First-principles data

Compound, Symmetry, Case, Functional, Remark, Result
BAs, "F-43m, #216", (110) equi-biaxial tensile straining with free Poisson relaxation perpendicular to the plane, r2SCAN, -, mean in-plane true stress (at 0.8% biaxial strain) 2.84 GPa; mean in-plane true stress (at 2% biaxial strain) 6.77 GPa; mean in-plane true stress (at 4% biaxial strain) 12.5 GPa; mean in-plane true stress (at 6% biaxial strain) 17.2 GPa; mean in-plane true stress (at 8% biaxial strain) 20.8 GPa; mean in-plane true stress (at 10% biaxial strain) 23.6 GPa
bare (111)-oriented aluminum surface, -, "ordered monolayer of the phosphonic acid C2H7O3P (R-PO(OH)2 → RPO3H* + ½ H2, R = ethyl), packing density 4.15 molecules/nm², 2 per supercell", optB88-vdW on rev-vdW-DF2 geometries, this kind of calculation missed its lab check; such changes were mostly too negative; noisy by about 0.05 eV; a thicker slab binds a little more weakly, change in work function on coating -1.82 eV
"α-quartz SiO2(0001) with 9.7 geminal silanols per nm², after adding 2.8 HF per nm²", -, "one impact of a neutral 25 eV Ar atom, 0° incidence, aim 0.1 Å from the highest Si atom, line of flight 1.57 Å from H at +1.6 Å and 1.78 Å from O at +1.6 Å relative to the top, T_slab = 0 K", r2SCAN+rVV10 on r2SCAN geometries, "not checked against measurements; one trajectory, not a mean", "lasting energy change (of the relaxed slab and whatever left it, at rest, over the untouched slab and the free projectile) 1.42 eV"
bare Si0.5Ge0.5(100) slab with surface dimers buckled in a p(2 × 2) pattern, -, "surface Ge atom (bonded to 2 Si and Ge, and to Si of the adsorbate; 0.5 Å below the adsorbate-free surface's top heavy atom) beside reacted Si2Cl6 (split into Cl5Si2 (on Ge) and Cl (on Si)), surface concentration Γ = 0.82 nm⁻²", r2SCAN+rVV10, one random arrangement of the alloy; other products may be lower, shortest bond length Ge-Si 2.41 Å; longest bond length Ge-Si 2.45 Å; bond length Ge-Ge 2.46 Å; bond length Ge-Si (to the adsorbate) 2.36 Å